Calculated properties

TPSS predicts that Be₃CdHg₃S₇ [R3m, no. 160] has a calculated band gap of 0.42 eV.

PET-MAD-S 1.6 (machine-learned potential) predicts that W₄MoGe₃ [I4/mcm, no. 140] (remark: without LO-TO splitting) has a highest zone-center phonon of 336 cm⁻¹.

PBEsol gives ordered AgAl₀.₅Ga₀.₅O₂ [R3̄m, no. 166] (remark: doubtful) a hole mass (harmonic mean over directions) of 0.714 m_e.

r²SCAN+D3(BJ) gives CuGaSeTe [R3m] a volume of 24.1 Å³ per atom.

MACE-MPA-0 (machine-learned potential) predicts that ordered GeS₀.₅Te₀.₅ [R3m, no. 160] (+1.5% isotropic strain within the (0001) plane) (remark: without LO-TO splitting) has a highest zone-center phonon of 195 cm⁻¹.

SevenNet-l3i5 (machine-learned potential) predicts that Sr₂TiO₃F₂ [P4/nmm, no. 129] has a volume of 14.5 Å³ per atom.

HSE06 gives Rb4HfSe4 [I-42m] (+2.25% biaxial strain in the (001) plane) a volume of 52.7 Å³ per atom.

r²SCAN+D4 gives C6F6 [P21/c] (remark: doubtful) a hole mass (harmonic mean over directions) of 3.891 m_e.

r²SCAN gives ordered Zn₀.₄Cd₀.₆Se₀.₁S₀.₁Te₀.₈ [P1, no. 1] (+1% isotropic strain within the (001) plane) a volume of 31.0 Å³ per atom.

HSE06 gives V7Ni [Im-3m] a volume of 12.6 Å³ per atom.

HSE06+D3 predicts that C₂₂H₁₀Cl₄N₂ [P1̄, no. 2] (P = 3 GPa) has a calculated smallest direct gap of 2.043 eV.

r²SCAN gives BaCu₃Si [P4/nmm, no. 129] a volume of 19.0 Å³ per atom.

HSE06 predicts that Cd3ZnS4 [R-3m] has a calculated smallest direct gap of 1.153 eV.

PBEsol+DMFT gives Ti₄IrCo [P4/mmm, no. 123] (shear strain of +1.2% between the [100] and [001] directions) a largest lasting moment of a d shell in the paramagnet of 0.257 μB, a largest instantaneous moment of a d shell of 1.647 μB and a mass enhancement of the quasiparticles of 1.269.

r²SCAN predicts that MoNi₂Zn [P4/mmm, no. 123] has a lattice constant a of 2.631 Å, a lattice constant c of 7.085 Å, a density of 9.433 g/cm³ and a mean distance to the nearest neighbour of 2.537 Å.

r²SCAN predicts that GaAl3SbPAs2 [Imm2] (Imm2 order with 100% unlike pairs) has a formation energy of -0.49 eV per atom.